DFT results

Formula, Symmetry, Case, Theory, Result, measured
MgNb₄O₁₀, P1, "substitutional Ti impurity at the Nb site (site 4 of 4), 1 of 8 replaced", r2SCAN meta-GGA, lattice constant a 5.028 Å; lattice constant b 5.587 Å; lattice constant c 6.874 Å; mean distance from the doped site to its 6 nearest neighbours 2.015 Å; change in volume per atom -1.155 %, -
Fe₃Co₂Ni₅, P3m1, -, DFT (PBEsol), lattice constant a 2.460 Å; lattice constant c 20.17 Å, -
NaH₃PNO₃, P6₃, "substitutional Ca impurity at the Na site, 1 of 6 replaced", r2SCAN meta-GGA, lattice constant a 5.763 Å; lattice constant c 6.196 Å; change in volume per atom 4.113 %, -
ordered Cd₀.₂₅Zn₀.₇₅O, Pmn2₁, "substitutional Ag impurity at the Cd site, 1 of 4 replaced", r2SCAN meta-GGA, lattice constant a 6.602 Å; lattice constant b 5.770 Å; lattice constant c 5.355 Å; mean distance from the doped site to its 4 nearest neighbours 2.253 Å; change in volume per atom -0.274 %, -
Nb₅B₂P, I4/mcm, "substitutional Se impurity at the P site, dopant: Se, 12.5%", r2SCAN meta-GGA, lattice constant a 6.211 Å; lattice constant c 11.54 Å; mean distance from the doped site to its 10 nearest neighbours 2.717 Å; change in volume per atom 0.331 %, -
In₃Ga₃AsSb₅, Cm, -, r2SCAN meta-GGA, lattice constant a 14.77 Å; lattice constant b 4.439 Å; lattice constant c 12.54 Å, -
Sc3Cu2Al, P4/mmm, -, r2SCAN meta-GGA, lattice constant a 3.261 Å; lattice constant c 10.04 Å, -
ZrFeNi₄, F4̄3m, "substitutional Pt impurity at the Ni site, 1 of 16 replaced", r2SCAN meta-GGA, lattice constant a 6.754 Å; mean distance from the doped site to its 6 nearest neighbours 2.483 Å; change in volume per atom 2.291 %, -
Ti₂MoNi, P4/mmm, -, r2SCAN meta-GGA, lattice constant a 3.112 Å; lattice constant c 6.019 Å; density 7.131 g/cm³; mean distance to the nearest neighbour 2.662 Å; shortest distance between two atoms 2.658 Å, -
SrSc₂O₄, Fd3̄m, -, DFT (PBEsol), lattice constant a 9.204 Å, -
LaY₂Cu₂Al₇, C2/m, -, r2SCAN meta-GGA, lattice constant a 9.581 Å; lattice constant b 5.531 Å; lattice constant c 9.114 Å, -
BaTa2O6, C2/m, -, HSE06 hybrid DFT, lattice constant a 9.992 Å; lattice constant b 3.902 Å; lattice constant c 7.882 Å; density 6.991 g/cm³; mean distance to the nearest neighbour 1.964 Å; β of the conventional cell 113.0 °, "BaTa2O6 (hexagonal, P6/mmm): density = 7.65 g/cm³ (experimental density)"
LaZnAl₂Si, I4mm, -, r2SCAN meta-GGA, lattice constant a 4.256 Å; lattice constant c 10.71 Å, -
Ti2Ni2Ag, P4/mbm, "Nb substituting for Ti, 1 in 12", r2SCAN meta-GGA, lattice constant a 6.928 Å; lattice constant c 2.953 Å; mean distance from the doped site to its 6 nearest neighbours 2.547 Å; change in volume per atom 0.449 %, -
ordered In₀.₂₅Al₀.₇₅P₀.₇₅Sb₀.₂₅, Pmm2, "substitutional Ge impurity at the In site, 1 of 4 replaced", r2SCAN meta-GGA, lattice constant a 4.040 Å; lattice constant b 4.077 Å; lattice constant c 11.42 Å; mean distance from the doped site to its 4 nearest neighbours 2.424 Å; change in volume per atom -1.128 %, -
Au5Ag3In6Sn2, Pmm2, -, r2SCAN meta-GGA, lattice constant a 3.682 Å; lattice constant b 8.774 Å; lattice constant c 10.54 Å, -